Computed values

We ran PBE0-D3(BJ) on the gas-phase reaction FeCl3 → FeCl2 + Cl and found that its Fe-L bond length in the reactant (L = leaving ligand, bound through Cl) is 2.123 angstrom, its total bond order to the leaving ligand (Wiberg-Mayer analysis) is 0.77, its relaxed force constant of the bond that breaks is 254 N/m, its net charge on the dissociating ligand in the undissociated reactant from Bader analysis is -0.52 e and its electronic dissociation energy to unrelaxed fragments is 290 kJ/mol.